Computed values

NiAg3 (Pmm2)
functional: r2SCAN
density of states within about 0.2 eV of the Fermi level: 0.525 states/eV per atom